Simulation summary

| crystal | system | theory | remark | net spin on the atom (in its Voronoi cell) [electrons] |
|---|---|---|---|---|
| baddeleyite-type HfO2 | complex of a La atom occupying a Hf lattice site and a La atom occupying a Hf lattice site, charge -1, spin 1/2, about C1 symmetry, nucleus: La with 7 O at 2.20 to 2.54 Å, part of the defect, 2.54 Å from the atom with the most spin | r2SCAN on HSE06 geometries | this charge is never the stable one | 0.004 |